Calculated properties

formula, space group, theory, occupation n_5d per Hf atom, occupied Hf 5d band centre relative to EF [eV], occupation n_3d per Ti atom, occupied Ti 3d band centre relative to EF [eV], occupation n_3d per Zn atom, occupied Zn 3d band centre relative to EF [eV]
tetragonal Zn2Ti3Hf, P4mm, r²SCAN, 3.3, -1.78, 3.0, -1.36, 9.9, -7.32